{"formula": "HfZrMo4N6", "sg": "P3m1, No. 156", "xc": "GGA-PBEsol", "remark": "doubtful: it includes the strain energy of another functional's geometry", "ΔH_f [eV/atom]": -0.89}
{"formula": "Hf2GeSiO8", "sg": "I-4, No. 82", "xc": "r²SCAN", "ΔH_f [eV/atom]": -3.17}
{"formula": "Sr2ScNbO6", "sg": "P4/mmm, No. 123", "xc": "LDA", "remark": "doubtful: it includes the strain energy of another functional's geometry", "ΔH_f [eV/atom]": -3.66}
{"formula": "PtAgCu4", "sg": "Pm, No. 6", "xc": "SevenNet-l3i5 (machine-learned potential)", "ΔH_f [eV/atom]": -0.04}
{"formula": "anatase IrO2", "sg": "I41/amd", "xc": "rSCAN", "remark": "doubtful: it includes the strain energy of another functional's geometry", "ΔH_f [eV/atom]": -0.65, "experiment": "IrO2 (P42/mnm): formation enthalpy = -58 kcal/mol (298 K)"}
{"formula": "In2Ga3TiSb6", "sg": "Pmm2, No. 25", "xc": "PET-OMat-S (machine-learned potential)", "ΔH_f [eV/atom]": -0.05}
{"formula": "Rb2Mn2O3", "sg": "I213", "xc": "PBE+U", "ΔH_f [eV/atom]": -1.59}
{"formula": "TiW4", "sg": "R-3m, No. 166", "xc": "GGA-PBE", "ΔH_f [eV/atom]": -0.10}
{"formula": "Ba2PbHfO6", "sg": "Fm-3m, No. 225", "xc": "GGA-PBEsol", "ΔH_f [eV/atom]": -2.67}
{"formula": "Zn2Cl3Br", "sg": "P3m1, No. 156", "xc": "PET-MAD-S 1.6+D3(BJ) (machine-learned potential)", "ΔH_f [eV/atom]": -1.33}
{"formula": "Cr4N", "sg": "P-43m, No. 215", "xc": "GGA-PBEsol", "ΔH_f [eV/atom]": 0.31}
{"formula": "Mg8S5Se3", "sg": "P3m1, No. 156", "xc": "GGA-PBEsol", "ΔH_f [eV/atom]": -1.33}
{"formula": "YGa2N3", "sg": "P-3m1, No. 164", "xc": "MACE-MPA-0 (machine-learned potential)", "ΔH_f [eV/atom]": -0.49}
{"formula": "SrAg3AuSb2", "sg": "R3m, No. 160", "xc": "GGA-PBEsol", "ΔH_f [eV/atom]": -0.30}
{"formula": "PbGeO2", "sg": "Cm", "xc": "LDA", "remark": "doubtful: it includes the strain energy of another functional's geometry", "ΔH_f [eV/atom]": -1.22}
{"formula": "CuPt-type PtAg", "xc": "MS2", "remark": "doubtful: it includes the strain energy of another functional's geometry", "ΔH_f [eV/atom]": -0.01}
{"formula": "Zr3Si3N8", "sg": "Imm2", "xc": "GGA-PBE", "ΔH_f [eV/atom]": -0.96}
{"formula": "Ga4C", "sg": "R-3m, No. 166", "xc": "LDA", "ΔH_f [eV/atom]": 0.42}
{"formula": "Ga2Al2PAs3", "sg": "Cm, No. 8", "xc": "GGA-PBE", "ΔH_f [eV/atom]": -0.43}
{"formula": "InGa3S4", "sg": "P3m1", "xc": "LDA", "ΔH_f [eV/atom]": -0.78}
{"formula": "HfZrGe2Se8", "sg": "P2, No. 3", "xc": "GGA-PBE", "ΔH_f [eV/atom]": -0.61}
{"formula": "TaWS3Se", "sg": "P3m1, No. 156", "xc": "PBE+rVV10L", "remark": "doubtful: it includes the strain energy of another functional's geometry", "ΔH_f [eV/atom]": -0.91}
{"formula": "LiSn2B4", "sg": "Amm2, No. 38", "xc": "LDA", "ΔH_f [eV/atom]": 0.57}
{"formula": "MgZn5S3Se3", "sg": "P3m1, No. 156", "xc": "TPSS", "remark": "doubtful: it includes the strain energy of another functional's geometry", "ΔH_f [eV/atom]": -0.84}
{"formula": "Hf2VN3", "sg": "P-3m1, No. 164", "xc": "GGA-PBE", "remark": "doubtful", "ΔH_f [eV/atom]": -1.45}
{"formula": "MoCSi", "sg": "I4mm, No. 107", "xc": "LDA", "remark": "doubtful: it includes the strain energy of another functional's geometry", "ΔH_f [eV/atom]": 0.32}
{"formula": "CuAlCl2Br2", "sg": "Cm", "xc": "PET-OMAD-S+D3(BJ) (machine-learned potential)", "ΔH_f [eV/atom]": -1.06}
{"formula": "Re4S2SeTe5", "sg": "Pm", "xc": "r²SCAN+rVV10", "remark": "doubtful: it includes the strain energy of another functional's geometry", "ΔH_f [eV/atom]": -0.10}
{"formula": "Ta2Nb3C5", "sg": "R-3m, No. 166", "xc": "PET-MAD-S 1.6 (machine-learned potential)", "ΔH_f [eV/atom]": -0.71}
{"formula": "ScVMnOs", "sg": "F-43m, No. 216", "xc": "SevenNet-0 (machine-learned potential)", "ΔH_f [eV/atom]": -0.19}
{"formula": "AgCuFeO2", "sg": "Pnma, No. 62", "xc": "PBE+U", "ΔH_f [eV/atom]": -0.86}
{"formula": "Mg3ZnO4", "sg": "C2/m, No. 12", "xc": "SevenNet-l3i5+D3(BJ) (machine-learned potential)", "ΔH_f [eV/atom]": -2.47}